Simulation summary

Calculations on a surface O atom (bonded to H and 2 Al, and to Ga of the adsorbate; 0.1 Å above the adsorbate-free surface's top heavy atom) beside the adsorbed product of the step O-H* + O-GaEt2* → (O)2GaEt* + C2H6 (earlier: GaEt3 binds at O-H and loses Et as C2H6) on hydroxylated α-Al2O3(0001) surface with 15.3 bridging OH groups per nm² (surface concentration Γ = 0.73 nm⁻²) with r2SCAN ΔSCF on r2SCAN+rVV10 geometries (remark: its lab check passed, but had no case like this; the product may have lower forms) yield an O 1s binding energy (referenced to the vacuum level of the adsorbate-free surface, calibrated to one measured line) of 536.78 eV, an O 1s chemical shift referenced to the substrate's own O 1s line of 2.54 eV, an O 1s XPS shift due to initial-state effects, measured from the substrate's own peak of 1.97 eV and an O 1s core-level shift from the substrate line (final-state part only) of 0.57 eV. Calculations on an O atom (bonded to 2 Si at 1.62 Å with an angle of 126°; 3.4 Å from the defect's centre; 4.2 Å into the amorphous SiO2 from the electrode's outer plane) at interstitial F (1.7 Å into the amorphous SiO2 from the electrode's outer plane) in a stack of Mo(110)–amorphous SiO2–Mo(110) junction with O added at an areal density of 1.8 nm⁻² with LAK ΔSCF on r2SCAN geometries (remark: atoms' shifts narrowly missed their lab check; one small model of the interface; the stack has a lower, rebuilt form; the oxide's binding energies are probably too high) yield an O 1s BE (vs. EF, calibrated to one measured line) of 532.48 eV. Calculations on an O atom (in C5H7O2; bonded to C, and to Zn of the surface; one of 2 alike) of reacted acetylacetone (enol) (split into C5H7O2 (on Zn) and H (on O)) on clean wz-ZnO(10-10) surface (surface concentration Γ = 0.75 nm⁻²) with r2SCAN ΔSCF on r2SCAN+rVV10 geometries (remark: other products may be lower) yield an O 1s binding energy (referenced to the vacuum level of the adsorbate-free surface, calibrated to one measured line) of 536.89 eV, an O 1s chemical shift referenced to the substrate's own O 1s line of 1.42 eV, an O 1s XPS shift due to initial-state effects, measured from the substrate's own peak of 0.70 eV and an O 1s core-level shift from the substrate line (final-state part only) of 0.72 eV. Calculations on an O atom (in C4H12NO3Si; bonded to H and O; donating an H bond to O) of the adsorbed product of the step O-SiH2(NEt2)* + O3 → O-SiH2(NEtCHMe-OOOH)* (earlier: SiH2(NEt2)2 binds at O-H and loses NEt2 as HNEt2) on OH-terminated α-cristobalite SiO2(101) bearing 4.9 single Si–OH groups per square nanometer (surface concentration Γ = 0.61 nm⁻²) with PBEsol ΔSCF on r2SCAN+rVV10 geometries (remark: its lab check passed, but had no case like this; the product may have lower forms; less sure, as electrons probably drifted into a level that the hole pulls down) yield an O 1s binding energy (referenced to the vacuum level of the adsorbate-free surface, calibrated to one measured line) of 539.32 eV and an O 1s chemical shift referenced to the substrate's own O 1s line of 1.38 eV. With PBEsol ΔSCF on r2SCAN+rVV10 geometries, we obtain for a surface O atom (bonded to H and Si, and to Ga of the adsorbate; donating an H bond to N; 0.9 Å below the adsorbate-free surface's top heavy atom) beside intact adsorbed GaMe3 on a-Si2N2O terminated by NH2 (1.7 nm⁻²), OH (3.4 nm⁻²) and NH (3.4 nm⁻²) (surface concentration Γ = 0.85 nm⁻²) (remark: its lab check passed, but had no case like this; one small patch, and a learned potential made the glass; the surface is metastable, as it has a lower form) an O 1s binding energy (referenced to the vacuum level of the adsorbate-free surface, calibrated to one measured line) of 537.30 eV and an O 1s chemical shift referenced to the substrate's own O 1s line of 0.95 eV. Calculations on a surface O atom (bonded to 2 Hf, and to Ta of the adsorbate; 0.2 Å below the adsorbate-free surface's top heavy atom) beside the adsorbed product of the step O-H* + Ta(NMe2)5 → O-Ta(NMe2)4* + HNMe2 on OH-terminated m-HfO2(001) (7.6 bridging OH nm⁻²) (surface concentration Γ = 0.95 nm⁻²) with HSE06 ΔSCF on r2SCAN+rVV10 geometries (remark: its lab check passed, but had no case like this; the product may have lower forms) yield an O 1s binding energy (referenced to the vacuum level of the adsorbate-free surface, calibrated to one measured line) of 535.07 eV and an O 1s chemical shift referenced to the substrate's own O 1s line of -0.24 eV. Calculations on an O atom (bonded to 4 Al at 1.82 to 2.16 Å; 2.8 Å into the amorphous Al2O3 from the electrode's outer plane) in a stack of amorphous Al2O3 between Pt(111) electrodes with LAK ΔSCF on r2SCAN geometries (remark: atoms' shifts narrowly missed their lab check; one small model of the interface; the oxide's binding energies are probably too high) yield an O 1s BE (vs. EF, calibrated to one measured line) of 530.40 eV. Calculations on an O atom (bonded to H and C, and to Si of the surface) of intact adsorbed iPrOH on clean Si0.5Ge0.5(100)-p(2×2) with buckled dimers (surface concentration Γ = 0.82 nm⁻²) with PBEsol ΔSCF on r2SCAN+rVV10 geometries (remark: one random arrangement of the alloy) yield an O 1s binding energy (referenced to the vacuum level of the adsorbate-free surface, calibrated to one measured line) of 539.22 eV. With r2SCAN ΔSCF on r2SCAN+rVV10 geometries, we obtain for a surface O atom (bonded to 2 Ga, and to Sn of the adsorbate; 1.7 Å below the adsorbate-free surface's top heavy atom; one of 2 alike) beside the adsorbed product of the step O-H* + O-Sn(NMe2)3* → (O)2Sn(NMe2)2* + HNMe2 (earlier: Sn(NMe2)4 binds at O-H and loses NMe2 as HNMe2) on hydroxylated β-Ga2O3(010) surface with 5.8 terminal and 5.8 bridging OH groups per nm² (surface concentration Γ = 0.73 nm⁻²) (remark: its lab check passed, but had no case like this; the product may have lower forms) an O 1s binding energy (referenced to the vacuum level of the adsorbate-free surface, calibrated to one measured line) of 535.38 eV, an O 1s chemical shift referenced to the substrate's own O 1s line of -0.36 eV, an O 1s XPS shift due to initial-state effects, measured from the substrate's own peak of -0.27 eV and an O 1s core-level shift from the substrate line (final-state part only) of -0.09 eV. Calculations on a surface O atom (bonded to 2 Zr, and to O of the adsorbate; 0.1 Å above the adsorbate-free surface's top heavy atom) beside intact adsorbed O3 on ZrO2(-111) (monoclinic, clean surface) (surface concentration Γ = 0.75 nm⁻²) with HSE06 ΔSCF on r2SCAN+rVV10 geometries (remark: its lab check passed, but had no case like this; less sure, as electrons probably drifted into a level that the hole pulls down) yield an O 1s binding energy (referenced to the vacuum level of the adsorbate-free surface, calibrated to one measured line) of 537.44 eV and an O 1s chemical shift referenced to the substrate's own O 1s line of 2.26 eV. Calculations on a surface O atom (bonded to Ga and In, and to Hf of the adsorbate; 0.4 Å below the adsorbate-free surface's top heavy atom) beside the adsorbed product of the step O-H* + O-Hf(NEtMe)3* → (O)2Hf(NEtMe)2* + HNEtMe (earlier: Hf(NEtMe)4 binds at O-H and loses NEtMe as HNEtMe) on a-InGaZnO4 with OH coverage of 6.9 nm⁻² (surface concentration Γ = 0.86 nm⁻²) with HSE06 ΔSCF on r2SCAN+rVV10 geometries (remark: its lab check passed, but had no case like this; one small patch, and a learned potential made the glass; the surface is metastable, as it has a lower form; the product may have lower forms) yield an O 1s binding energy (referenced to the vacuum level of the adsorbate-free surface, calibrated to one measured line) of 535.22 eV and an O 1s chemical shift referenced to the substrate's own O 1s line of 0.69 eV. Calculations on a surface O atom (bonded to H and Sn, and to In of the adsorbate; donating an H bond to O; 0.1 Å above the adsorbate-free surface's top heavy atom) beside the adsorbed product of the step O-InMe2* + H2O → O-InMe(OH)* + CH4 (earlier: InMe3 binds at O-H and loses Me as CH4) on rutile SnO2(110) bearing terminal and bridging OH at 4.7 and 4.7 nm⁻² respectively (surface concentration Γ = 0.78 nm⁻²) with HSE06 ΔSCF on r2SCAN+rVV10 geometries (remark: its lab check passed, but had no case like this; the product may have lower forms) yield an O 1s binding energy (referenced to the vacuum level of the adsorbate-free surface, calibrated to one measured line) of 537.43 eV and an O 1s chemical shift referenced to the substrate's own O 1s line of 1.40 eV. With HSE06 ΔSCF on r2SCAN+rVV10 geometries, we obtain for a surface O atom (bonded to H and 3 Ta; 2.6 Å below the adsorbate-free surface's top heavy atom) beside the adsorbed product of the step O-H* + O-Ta(NtBu)(NEt2)2* → (O)2Ta(NtBu)(NEt2)* + HNEt2 (earlier: Ta(NtBu)(NEt2)3 binds at O-H and loses NEt2 as HNEt2) on a-Ta2O5 with OH coverage of 4.7 nm⁻² (surface concentration Γ = 0.79 nm⁻²) (remark: its lab check passed, but had no case like this; one small patch, and a learned potential made the glass; the surface is metastable, as it has a lower form; the product may have lower forms) an O 1s binding energy (referenced to the vacuum level of the adsorbate-free surface, calibrated to one measured line) of 536.70 eV and an O 1s chemical shift referenced to the substrate's own O 1s line of 1.39 eV. With HSE06 ΔSCF on r2SCAN+rVV10 geometries, we obtain for a surface O atom (bonded to 3 La, and to Mo of the adsorbate; 0.3 Å above the adsorbate-free surface's top heavy atom) beside intact adsorbed MoO2Cl2 on bare hexagonal La2O3(0001) surface (surface concentration Γ = 0.83 nm⁻²) (remark: its lab check passed, but had no case like this; a little less sure, as it converged slowly) an O 1s binding energy (referenced to the vacuum level of the adsorbate-free surface, calibrated to one measured line) of 534.96 eV. Calculations on an O atom (bonded to C; one of 3 alike) of intact adsorbed Cr(CO)6 on Ru(0001)-(2×2) with 0.25 ML of O in hcp sites (surface concentration Γ = 0.99 nm⁻²) with PBEsol ΔSCF on r2SCAN+rVV10 geometries (remark: its lab check passed, but had no case like this; at best metastable, as a reacted form is lower) yield an O 1s core-level binding energy relative to EF (calibrated against one experimental peak) of 532.93 eV. With RPBE ΔSCF on r2SCAN+rVV10 geometries, we obtain for an O atom (bonded to C and Ru, and to 2 Mo of the surface) of intact adsorbed Ru(acac)3 on bare Mo(110) (coverage 0.65 per nm²) (remark: its lab check passed, but had no case like this; partly dissociated, with a bond stretched by over 18%; at best metastable, as a reacted form is lower) an O 1s core-level binding energy relative to EF (calibrated against one experimental peak) of 531.74 eV. With RPBE ΔSCF on r2SCAN+rVV10 geometries, we obtain for an O atom (bonded to H and C, and to Pd of the surface) of intact adsorbed MeOH on bare (111)-oriented palladium surface (surface concentration Γ = 0.95 nm⁻²) an O 1s core-level binding energy relative to EF (calibrated against one experimental peak) of 532.59 eV. Calculations on a surface O atom (bonded to H and Al, and to Hf of the adsorbate; accepting an H bond from N, donating an H bond to O; level with the adsorbate-free surface's top heavy atom) beside reacted Hf(NMe2)4 (split into C6H18HfN3 (on O) and C2H7N (with H from the slab, with no bond to the surface)) on AlN (10-10) face with all top aluminum sites singly occupied by OH and all top nitrogen sites singly occupied by hydrogen (surface concentration Γ = 1.08 nm⁻²) with PBEsol ΔSCF on r2SCAN+rVV10 geometries (remark: its lab check passed, but had no case like this; the surface is metastable, as it has a lower form; other products may be lower) yield an O 1s binding energy (referenced to the vacuum level of the adsorbate-free surface, calibrated to one measured line) of 536.49 eV. Calculations on an O atom (in CH3O; bonded to C, and to W of the surface) of reacted Si(nPr)(OMe)3 (split into C5H13O2Si (on W) and CH3O (on W)) on bare (110)-oriented tungsten surface (surface concentration Γ = 0.67 nm⁻²) with RPBE ΔSCF on r2SCAN+rVV10 geometries (remark: its lab check passed, but had no case like this; other products may be lower) yield an O 1s core-level binding energy relative to EF (calibrated against one experimental peak) of 531.05 eV. With r2SCAN ΔSCF on r2SCAN+rVV10 geometries, we obtain for a surface O atom (bonded to H and Pt; 0.9 Å above the adsorbate-free surface's top heavy atom) beside the adsorbed product of the step Pt(MeCp)Me3 → C9H15Pt* + H* (Pt(MeCp)Me3 dissociates at a C-H bond of the ring's methyl) on p(2×2)-O/Pt(111) (0.25 ML, fcc hollow) (surface concentration Γ = 0.94 nm⁻²) (remark: its lab check passed, but had no case like this; the program warned about the relaxation's electronic state; the product may have lower forms) an O 1s core-level binding energy relative to EF (calibrated against one experimental peak) of 529.58 eV. With PBEsol ΔSCF on r2SCAN+rVV10 geometries, we obtain for an O atom (in ClMoO2; bonded to Mo, and to 2 Ni of the surface) of reacted MoO2Cl2 (split into ClMoO2 (on Ni) and Cl (on Ni)) on bare (111)-oriented nickel surface (surface concentration Γ = 1.20 nm⁻²) (remark: its lab check passed, but had no case like this; other products may be lower) an O 1s core-level binding energy relative to EF (calibrated against one experimental peak) of 530.50 eV. With r2SCAN ΔSCF on r2SCAN+rVV10 geometries, we obtain for an O atom (in C4H10AlO; bonded to C and Al, and to Al of the surface) of the adsorbed product of the step AlMe2(OiPr) → AlMe(OiPr)* + Me* on bare Al(111) (coverage 0.91 per nm²) (remark: its lab check passed, but had no case like this; the product may have lower forms) an O 1s core-level binding energy relative to EF (calibrated against one experimental peak) of 532.23 eV. With PBEsol ΔSCF on r2SCAN+rVV10 geometries, we obtain for an O atom (in C2H6GaO; bonded to H and Ga; accepting an H bond from O) of the adsorbed product of the step O-GaEt2* + H2O → O-GaEt(OH)* + C2H6 (earlier: GaEt3 binds at O-H and loses Et as C2H6) on hydroxylated (111) surface of bixbyite-type In2O3 with a bridging OH coverage of 3.4 nm⁻² (surface concentration Γ = 0.56 nm⁻²) (remark: its lab check passed, but had no case like this; the product may have lower forms) an O 1s binding energy (referenced to the vacuum level of the adsorbate-free surface, calibrated to one measured line) of 536.08 eV and an O 1s chemical shift referenced to the substrate's own O 1s line of 2.03 eV. With HSE06 ΔSCF on r2SCAN+rVV10 geometries, we obtain for an O atom (bonded to H and C) of intact adsorbed CF3COOH on bare Ge(100) p(2×2) surface with tilted dimers (surface concentration Γ = 0.78 nm⁻²) an O 1s binding energy (referenced to the vacuum level of the adsorbate-free surface, calibrated to one measured line) of 537.38 eV. Calculations on a surface O atom (bonded to H and 2 Ti, and to Ti of the adsorbate; 1.2 Å below the adsorbate-free surface's top heavy atom) beside the adsorbed product of the step O-Ti(OEt)3* + H2O → O-Ti(OH)(OEt)2* + EtOH (earlier: Ti(OEt)4 monomer binds at O-H and loses OEt as EtOH) on surface-hydroxylated anatase TiO2(001) (4.7 OH_t/nm²) (surface concentration Γ = 0.78 nm⁻²) with HSE06 ΔSCF on r2SCAN+rVV10 geometries (remark: its lab check passed, but had no case like this; the real surface's full reconstruction is left out; the product may have lower forms) yield an O 1s binding energy (referenced to the vacuum level of the adsorbate-free surface, calibrated to one measured line) of 537.09 eV and an O 1s chemical shift referenced to the substrate's own O 1s line of 1.33 eV. Calculations on a surface O atom (bonded to 3 Y, and to Mo of the adsorbate; 0.4 Å above the adsorbate-free surface's top heavy atom) beside reacted MoF6 (split into F5Mo (on O and Y) and F (on Y)) on clean bixbyite Y2O3(111) surface (surface concentration Γ = 0.52 nm⁻²) with r2SCAN ΔSCF on r2SCAN+rVV10 geometries (remark: its lab check passed, but had no case like this; other products may be lower; less sure, as electrons probably drifted into a level that the hole pulls down) yield an O 1s binding energy (referenced to the vacuum level of the adsorbate-free surface, calibrated to one measured line) of 536.53 eV, an O 1s chemical shift referenced to the substrate's own O 1s line of 2.72 eV and an O 1s core-level shift from the substrate line (final-state part only) of -0.19 eV. Calculations on an O atom (in O2Ru; bonded to Ru, and to Si of the surface) of reacted RuO4 (split into ORu (on Si) and 3 × O (on Si)) on NH2- and H-passivated Si(100)-2×1 (one of each per dimer, NH2 lining one side of the row and H the other) (surface concentration Γ = 0.85 nm⁻²) with HSE06 ΔSCF on r2SCAN+rVV10 geometries (remark: its lab check passed, but had no case like this; other products may be lower) yield an O 1s binding energy (referenced to the vacuum level of the adsorbate-free surface, calibrated to one measured line) of 533.58 eV. Calculations on an O atom (bonded to C; one of 3 alike) of intact adsorbed tricarbonyl(1,3-cyclohexadiene)ruthenium on bare (111)-oriented copper surface (surface concentration Γ = 1.14 nm⁻²) with PBEsol ΔSCF on r2SCAN+rVV10 geometries (remark: its lab check passed, but had no case like this; partly dissociated, with a bond stretched by over 18%; at best metastable, as a reacted form is lower) yield an O 1s core-level binding energy relative to EF (calibrated against one experimental peak) of 531.97 eV. With RPBE ΔSCF on r2SCAN+rVV10 geometries, we obtain for an O atom (bonded to C and Ti, and to Ta of the surface; one of 4 alike) of intact adsorbed Ti(OiPr)4 on bare cubic TaN(100), distorted (coverage 0.65 per nm²) (remark: its lab check passed, but had no case like this; the thin slab distorts; the surface is metastable, as it has a lower form; the slab is probably too thin, so it may be 0.4 eV off; the hole is probably overscreened in this small cell) an O 1s core-level binding energy relative to EF (calibrated against one experimental peak) of 532.09 eV. Calculations on an O atom (bonded to 4 Hf at 2.09 to 2.48 Å; 2.5 Å from the defect's centre; 4.2 Å into the monoclinic HfO2(010) from the electrode's outer plane) at an O vacancy (4.4 Å into the monoclinic HfO2(010) from the electrode's outer plane) in a stack of m-HfO2(010) with TiN(001) top and bottom electrodes with PBEsol ΔSCF on r2SCAN geometries (remark: atoms' shifts narrowly missed their lab check; one small model of the interface; the stack has a lower, rebuilt form; the oxide's binding energies are probably too high) yield an O 1s BE (vs. EF, calibrated to one measured line) of 531.60 eV.